| crystal | space group | case | functional | remark | calculated E_gap [eV] | measured |
|---|---|---|---|---|---|---|
| TlDy₁₅O₂₅ | P1, #1 | - | HSEsol | 4f levels left out | 4.22 | - |
| Li2Ba2AgAsTe2 | P-3m1 | - | DD-RSH-CAM with spin-orbit coupling | - | 1.37 | - |
| TaAlO₄ | P4₂/n, #86 | - | r²SCAN | - | 4.11 | - |
| In2AlAs3 | Cmc21 | start: r²SCAN | GW (G0W0 from r2SCAN) | - | 1.39 | - |
| Mo₂W₈V₂O₃₅ | P1̄, #2 | - | DD-RSH-CAM with spin-orbit coupling | - | 3.39 | - |
| Cr₈Sr₅KP₈ | Amm2, #38 | - | HSE06 | - | 0.00 | - |
| Al₄Tl₈Si₂Te₃Se₁₁ | P1, #1 | - | r2SCAN+rVV10 | - | 1.58 | - |
| CdMgCa₃O₅ | Cm, #8 | start: r²SCAN | GW (G0W0 from r2SCAN) | - | 4.64 | - |
| SnHf₃O₈ | Cmmm, #65 | - | HSE06 | - | 4.62 | - |
| Sn₈In₂Cd₁₀Li₁₉SbS₃₉ | P1, #1 | - | r²SCAN | - | 2.04 | - |
| Cs3Bi7O9Te3 | P63cm | - | DD-RSH-CAM with r2SCAN's spin-orbit coupling | - | 2.68 | - |
| V₃TaAl₂O₁₃ | C2/m, #12 | - | r²SCAN | - | 1.01 | - |
| PbBi2O4 | C2/m | - | HSE06 | - | 1.63 | - |
| Sc3Te4 | Cmmm | - | r2SCAN+rVV10 | - | 0.00 | - |
| Cu₂Ru₄Ta₃ | I4/mmm, #139 | - | r²SCAN | - | 0.00 | - |
| Rb2ZnTe2 | P42/mcm | - | HSE06 | - | 2.68 | - |
| Ba₄As₂Te | Pnma, #62 | - | r2SCAN+rVV10 | - | 1.34 | - |
| CuVO3 | C2/m | - | HSE06 | - | 2.18 | - |
| AlB₁₁C₃N₁₀ | Aem2, #39 | - | HSE06 | - | 1.80 | - |
| WNb₇Al₇MnO₃₂ | Pm, #6 | - | HSE06 | - | 2.25 | - |
| W₁₂Al₇TlO₄₈ | P1, #1 | - | HSE06 | - | 4.84 | - |
| Rb2PtTeO5 | Cmcm | - | HSE06 | - | 3.03 | - |
| K₃SbSe₃ | P2₁3, #198 | - | r2SCAN+rVV10 | - | 2.62 | - |
| WY₂PbO₇ | Cmcm, #63 | - | HSE06 | - | 1.83 | - |
| InPO₄ | I4₁/amd, #141 | - | DD-r2SCANH with spin-orbit coupling | - | 6.94 | InPO4 (orthorhombic, Cmcm): band gap 4.5 eV |
| Al5Cr2V5O18 | P-3 | - | HSE06 | - | 2.58 | - |
| Sc2In4O9 | P-3c1 | - | HSE06 | - | 4.01 | - |
| CuCsSiS₃ | C222₁, #20 | - | r2SCAN+rVV10 | - | 2.57 | - |
| monoclinic BiBaO₃ | C2/m, #12 | - | HSE06 | - | 0.68 | - |
| In₆CdHgGe₆Sb₂O₂₈ | R3̄m, #166 | start: r²SCAN | GW (G0W0 from r2SCAN) | - | 2.52 | - |
| Sn₁₂RhGe₃O₃₁F | Fmm2, #42 | - | HSE06 | - | 1.85 | - |
| KXe₃₄Cl | P6̄m2, #187 | - | rev-vdW-DF2 | - | 0.97 | - |